DFT results

CoPtFe$_{6}$ (space group P-6m2, hexagonal); rev-vdW-DF2 (remark: not the ground state); net spin moment 2.2 Bohr magnetons per atom
Mn$_{2}$CuAu$_{3}$ (space group Cmmm, orthorhombic); r²SCAN; net spin moment 0.0 Bohr magnetons per atom